Calculated properties

Within r2SCAN, HfZrAs$_{3}$Se (Cmm2) (under +3% of biaxial strain in the (110) plane (on the ordered crystal's own axes)) is found to have a DOS near E$_{F}$ (about ±0.4 eV) of 0.197 states/eV per atom.

Within rev-vdW-DF2, PbSiSe$_{3}$ (R3m) is found to have a DOS near E$_{F}$ (about ±0.4 eV) of 0.230 states/eV per atom.

Within r2SCAN, neutral $\mathrm{Va_{Y}}$ in YGa$_{2}$ (P6/mmm) (24-atom cell) is found to have a DOS near E$_{F}$ (about ±0.4 eV) of 0.443 states/eV per atom.

YRe$_{2}$SiC (Cmcm) was studied in revPBE, where its DOS near E$_{F}$ (about ±0.4 eV) equals 0.508 states/eV per atom.

Within PBEsol, $\mathrm{W_{Ti}}$ in Ti$_{2}$MnCo (Fm$\bar{3}$m) (1 in 16) is found to have a DOS near E$_{F}$ (about ±0.4 eV) of 0.626 states/eV per atom, a spin polarisation of the electronic states near the Fermi level of 14.31 % and a largest single-site spin moment (m$_{max}$) of 0.321 Bohr magnetons.

Within r2SCAN, $\mathrm{Ga_{Ge}}$ in GeSi$_{3}$C$_{3}$Sn (P3m1) (1 in 4) is found to have a DOS near E$_{F}$ (about ±0.4 eV) of 0.124 states/eV per atom.

Within PBEsol, neutral $\mathrm{Va_{Ta}}$ in Hf$_{2}$TaNbC$_{4}$ (P2/m) (32-atom cell) is found to have a DOS near E$_{F}$ (about ±0.4 eV) of 0.249 states/eV per atom.

Within GFN1-xTB (tight binding), neutral $\mathrm{C_{i}}$ in Si$_{4}$Ge$_{3}$C (P$\bar{4}$3m) (32-atom cell) is found to have a DOS near E$_{F}$ (about ±0.4 eV) of 0.318 states/eV per atom.

hcp Zn was studied in PBEsol, where its DOS near E$_{F}$ (about ±0.4 eV) equals 0.220 states/eV per atom, its direction-averaged Drude plasma frequency equals 8.928 eV, its intraband plasma frequency ω$_{p}$ (E ∥ ab) equals 8.509 eV, its ω$_{p}$ ∥ c equals 9.712 eV, its ⟨ρλ⟩ (orientational average) equals 9.776 10⁻¹⁶ Ω m² and its basal-plane resistivity scaling figure of merit (ρ$_{0λ}$) equals 10.37 10⁻¹⁶ Ω m². Experimentally, Zn (P63/mmc) has a plasma energy of 10 eV and a plasma energy of 10.01 eV.

Ti3CN2 (P-3m1) was studied in r2SCAN, where its DOS near E$_{F}$ (about ±0.4 eV) equals 0.357 states/eV per atom.

$\mathrm{Bi_{Pb}}$ in SrPbNb$_{2}$O$_{6}$ (P4/mmm) (1 in 4) was studied in RPBE, where its DOS near E$_{F}$ (about ±0.4 eV) equals 0.397 states/eV per atom.

Within PBE, $\mathrm{Sn_{Al}}$ (next to 8 Al and 4 Ta) in TiTaAl$_{6}$ (P4/mmm) (1 in 24) is found to have a DOS near E$_{F}$ (about ±0.4 eV) of 0.299 states/eV per atom.

Within LDA, Ti$_{4}$CN$_{3}$ (R$\bar{3}$m) is found to have a DOS near E$_{F}$ (about ±0.4 eV) of 0.356 states/eV per atom.

A neutral Ir vacancy in LaIrSi3 (I4mm) (25-atom cell) was studied in PBEsol, where its DOS near E$_{F}$ (about ±0.4 eV) equals 0.347 states/eV per atom.

$\mathrm{B_{C}}$ in cubic TiC (1 in 16) was studied in rSCAN, where its DOS near E$_{F}$ (about ±0.4 eV) equals 0.151 states/eV per atom.

Within PBE, neutral $\mathrm{Ge_{Si}}$ (site 1 of 2) in Si$_{2}$CGe (Pmc2$_{1}$) (32-atom cell) is found to have a DOS near E$_{F}$ (about ±0.4 eV) of 0.104 states/eV per atom.

In substituting for Si in B20 NiSi (P213) (25% In) was studied in PBE, where its DOS near E$_{F}$ (about ±0.4 eV) equals 0.390 states/eV per atom.

Neutral $\mathrm{Te_{In}}$ in InGaTe$_{2}$ (R$\bar{3}$m) (28-atom cell) was studied in PBEsol, where its DOS near E$_{F}$ (about ±0.4 eV) equals 0.420 states/eV per atom.

Ge$_{2}$Si$_{3}$C$_{3}$Sn$_{2}$ (P3m1) was studied in PBEsol, where its DOS near E$_{F}$ (about ±0.4 eV) equals 0.094 states/eV per atom.

Within PBE, Ag6AlSn (Pmm2) is found to have a DOS near E$_{F}$ (about ±0.4 eV) of 0.291 states/eV per atom.

A neutral As vacancy in Mg2AsH (P4/mmm) (32-atom cell) was studied in PBE, where its DOS near E$_{F}$ (about ±0.4 eV) equals 0.126 states/eV per atom.

Within r2SCAN, N substituting for O in HfOTe (P3m1) (16.7% N) is found to have a DOS near E$_{F}$ (about ±0.4 eV) of 0.125 states/eV per atom.

Within PBEsol, NbSnS$_{2}$ (P6$_{3}$/mmc) is found to have a DOS near E$_{F}$ (about ±0.4 eV) of 0.342 states/eV per atom.

Within r2SCAN+D4, In2Al4Ga2As5N3 (Pm) is found to have a DOS near E$_{F}$ (about ±0.4 eV) of 0.055 states/eV per atom.

Within PBEsol, Ta substituting for Nb in NbSi2C3 (I-4m2) (1 in 5) is found to have a DOS near E$_{F}$ (about ±0.4 eV) of 0.366 states/eV per atom.

A neutral Si vacancy in ThSiS (I4/mmm) (30-atom cell) was studied in r2SCAN, where its DOS near E$_{F}$ (about ±0.4 eV) equals 0.244 states/eV per atom.

As substituting for Si in Ti2SiGe (C2/m) (14.3% As) was studied in LDA, where its DOS near E$_{F}$ (about ±0.4 eV) equals 0.622 states/eV per atom.

Within PBE, $\mathrm{Mn_{Mo}}$ in VMoO$_{2}$ (P$\bar{3}$m1) (11.1% Mn) is found to have a DOS near E$_{F}$ (about ±0.4 eV) of 0.634 states/eV per atom, a spin polarisation of the electronic states near the Fermi level of 0.57 %, a cell spin magnetic moment of 3.017 Bohr magnetons and a largest single-site spin moment (m$_{max}$) of 3.364 Bohr magnetons.

Within PBE+SOC, $\mathrm{C_{N}}$ in ZrN (I4/mmm) (under -3% of biaxial strain in the (001) plane, 25% C) is found to have a DOS near E$_{F}$ (about ±0.4 eV) of 0.267 states/eV per atom.

Within GFN1-xTB (tight binding), NbTiS4 (P-6m2) (remark: doubtful: it relaxed to a cell whose proportions differ from the given one's by over 8%) is found to have a DOS near E$_{F}$ (about ±0.4 eV) of 0.907 states/eV per atom.

The (101) surface of CuAl2-type CrSb2 (I4/mcm) (8.5 Å film) was studied in r2SCAN, where its DOS near E$_{F}$ (about ±0.4 eV) equals 0.577 states/eV per atom, its spin polarisation of the electronic states near the Fermi level equals 10.95 % and its largest single-site spin moment (m$_{max}$) equals 3.442 Bohr magnetons.

TaNbC$_{2}$ (C2/m) was studied in PBEsol, where its DOS near E$_{F}$ (about ±0.4 eV) equals 0.329 states/eV per atom.